DFT results

1. glassy HfO2, reaction Hf-O + NH3 → Hf-NH2 + H-O of one molecule with one Hf-O bond, at a typical 2.25 Å bond making Hf–O–Hf angles of 106° and 140°, target Hf bonded to 6 O, leaving O to 3 Hf: rev-vdW-DF2 on r²SCAN+rVV10 geometries (remark: the same calculation in r2SCAN+rVV10 missed its lab check on reaction energies; a learned potential made the glass; other bonds change too; the search is unsure in glasses with a metal; the attacked bond doesn't fully break) reaction energy ΔE referenced to the isolated molecule and the bare glass, negative if favorable 1.49 eV
2. amorphous Si2N2O with 1.7 NH2, 3.4 OH and 3.4 NH per nm², reaction O-H* + Hf(NEtMe)4 → O-Hf(NEtMe)3* + HNEtMe (Hf(NEtMe)4 = tetrakis(ethylmethylamido)hafnium), 1.18 nm² cell: optB88-vdW//r²SCAN+rVV10 (remark: not checked against measurements; its edge-sharing tetrahedra may be unusually reactive; one patch of a glass that a learned potential made; the slab has a lower form) reaction energy before product desorption, relative to the separated reactants -2.52 eV, ΔE, separated reactants → separated products -1.68 eV, annealed-surface reaction energy, separated reactants to separated products -1.85 eV, by-product desorption energy 0.83 eV
3. *AlClF → *AlCl + *F on RuAl(100) (Al-terminated): RPBE//rev-vdW-DF2 (remark: this method puts whole depositions too far uphill) ΔE of reaction with adsorbates at infinite separation 0.22 eV
4. dissociation of adsorbed SiH2CH3 into adsorbed CH3 and SiH2 on the Si-terminated (112) surface of tetragonal WSi2: RPBE//rev-vdW-DF2 (remark: not checked against measurements) ΔE of reaction with adsorbates at infinite separation -0.26 eV
5. dissociation of Al(N(CH3)2)3I* into Al(N(CH3)2)2I* and N(CH3)2* on Al/Sc-terminated Al3Sc(111): rev-vdW-DF2 (remark: this method puts whole depositions too far uphill) ΔE of reaction with adsorbates at infinite separation -0.12 eV
6. RhCl(CO)2* + AlCl2* → Rh(CO)2* + AlCl3* step on the (110) surface of RhAl with mixed Al/Rh termination: RPBE//rev-vdW-DF2 (remark: this method puts whole depositions too far uphill) ΔE of reaction with adsorbates at infinite separation -0.61 eV
7. CH3C(CH2)OH* → CH3C(CH)OH* + H* on Ru(10-15): optB88-vdW//rev-vdW-DF2 (remark: not checked against measurements) ΔE of reaction with adsorbates at infinite separation -0.10 eV
8. CF3C(O)CC(CF3)O* → CF2C(O)CC(CF3)O* + F* on Rh(211): optB88-vdW//rev-vdW-DF2 (remark: not checked against measurements) ΔE of reaction with adsorbates at infinite separation -0.95 eV
9. bare (110) face of tungsten, reaction WOCl4 → WOCl3* + Cl* at a full inhibitor layer of butanethiol (bound by BuSH → C4H9* + S* + ½ H2; 2.7 per nm²), less one molecule per cell,, 1.48 nm² of surface per supercell: rev-vdW-DF2//r²SCAN+rVV10 (remark: not checked against measurements) reaction energy before product desorption, relative to the separated reactants -3.86 eV
10. CHCHC* → CHC* + CH* on Ir(111): optB88-vdW//rev-vdW-DF2 (remark: not checked against measurements) ΔE of reaction with adsorbates at infinite separation 0.05 eV
11. amorphous SiO2 with 4.1×10¹⁴ OH/cm², reaction O-H* + MoO2Cl2 → O-MoO2Cl* + HCl at a full inhibitor layer of butyltrihydroxysilane (bound by Si(nBu)(OH)3 + H* → SiC4H11O2* + H2O; 2.8 per nm²), 1.45 nm² of surface per supercell: ωB97M-V//r²SCAN+rVV10 (remark: not checked against measurements; one patch of a glass that a learned potential made; the slab has a lower form) reaction energy before product desorption, relative to the separated reactants 0.09 eV
12. Al(CH3)F* → Al(CH3)* + F* on Mo(111): RPBE//rev-vdW-DF2 (remark: this method puts whole depositions too far uphill) ΔE of reaction with adsorbates at infinite separation 0.23 eV
13. Si0.5Ge0.5(100), with OH on each dimer's Si and H on its Ge, on alternate sides of the row, reaction Ge-H* + aniline → Ge-NHPh* + H2, 1.22 nm² of surface per supercell: optB88-vdW//r²SCAN+rVV10 (remark: not checked against measurements; one random arrangement of the alloy) reaction energy before product desorption, relative to the separated reactants -0.51 eV, ΔE, separated reactants → separated products -0.41 eV, by-product desorption energy 0.11 eV
14. amorphous Ta2O5 with 4.7×10¹⁴ OH/cm², reaction O-H* + Ru(PhEt)(Et-chd) → O-Ru(PhEt)(Et-chd·H)* (Ru(PhEt)(Et-chd) = (1-ethyl-1,4-cyclohexadiene)(ethylbenzene)ruthenium), 1.27 nm² of surface per supercell: rev-vdW-DF2//r²SCAN+rVV10 (remark: not checked against measurements; a structure isn't fully relaxed; one patch of a glass that a learned potential made; the path runs on past a lower product; the slab has a lower form) reaction energy before product desorption, relative to the separated reactants -0.71 eV
15. OSG (SiCOH) with one methyl group per three Si atoms (modeled as Si30C10O55H30), reaction Si-CH3 + HCl → Si-Cl + CH4 of one molecule with one Si-CH3 bond, typical-bond average, N = 3: PBE0-D3(BJ) on r²SCAN+rVV10 geometries (remark: the same calculation in r2SCAN+rVV10 missed its lab check on reaction energies; the glass is a bond-switching model) E(reacted glass) + E(gas-phase by-product) − E(pristine glass) − E(gas-phase reactant) -0.95 eV
16. native cobalt oxide, modelled as wurtzite CoO(0001) with 5.7 bridging OH/nm², reaction AcOH → OAc* + H* (by O-H scission; AcOH = acetic acid), 1.40 nm² of surface per supercell: r²SCAN+rVV10 (remark: not checked against measurements) reaction energy to the adsorbed products relative to the separated reactants (annealed surface) -1.83 eV
17. reaction Ni(dmap)2* + H* → Ni(dmap)* + Hdmap* on Ni/Si-terminated NiSi(111), Hdmap: 1-dimethylamino-2-propanol, dmap: 1-dimethylamino-2-propoxide: optB88-vdW//rev-vdW-DF2 (remark: this method puts whole depositions too far uphill) ΔE of reaction with adsorbates at infinite separation -1.67 eV
18. reaction B2* → 2 B* on Si-terminated C54-TiSi2(111): r²SCAN+rVV10//rev-vdW-DF2 (remark: not checked against measurements; the surface itself rearranges) ΔE of reaction with adsorbates at infinite separation 0.20 eV
19. reaction (MeCp)* + O* → cyclo[C(CH2)CHCHCHCH]* + OH* on Pt(111): rev-vdW-DF2 (remark: not checked against measurements) ΔE of reaction with adsorbates at infinite separation -0.30 eV
20. elementary step CH2OH* → HCHO* + H* on the Si-terminated (011) surface of MnP-type RhSi (axes b < a < c): optB88-vdW//rev-vdW-DF2 (remark: not checked against measurements) ΔE of reaction with adsorbates at infinite separation -0.47 eV
21. the reaction SiF* → F* + Si* on Co/Si-terminated CoSi(100): RPBE//rev-vdW-DF2 (remark: not checked against measurements) ΔE of reaction with adsorbates at infinite separation 0.08 eV
22. bare TiN(100) surface, reaction Mo(MeCp)(CO)2(NO) → O* + C8H7MoNO2* (Mo(MeCp)(CO)2(NO) = dicarbonyl(methylcyclopentadienyl)(nitrosyl)molybdenum) at a full inhibitor layer of bis(dimethylamino)dimethylsilane (bound by SiMe2(NMe2)2 → SiC4H12N* + C2H6N*; 1.1 per nm²), less one molecule per cell,, 1.78 nm² of surface per supercell: rev-vdW-DF2//r²SCAN+rVV10 (remark: not checked against measurements; its electronic state is in doubt) reaction energy before product desorption, relative to the separated reactants -2.78 eV
23. bare (0001) face of cobalt, reaction [C2H5O]* + HfCl4 → Cl* + [C2H5O]HfCl3 at a full inhibitor layer of ethanol (bound by EtOH → C2H5O* + ½ H2; 5.4 per nm²), less one molecule per cell,, 1.47 nm² of surface per supercell: r²SCAN+rVV10 (remark: not checked against measurements; other bonds change too; the reference layer relaxed to a lower form) reaction energy before product desorption, relative to the separated reactants -1.84 eV, ΔE, separated reactants → separated products -0.84 eV
24. SiI3CH2CHCH2 dissociation into CH2CHCH2 and SiI3 on the Si-terminated (011) surface of PtSi (lattice axes b < a < c): r²SCAN+rVV10//rev-vdW-DF2 (remark: not checked against measurements; a pose with a barely broken bond is lower) ΔE of reaction with adsorbates at infinite separation -0.68 eV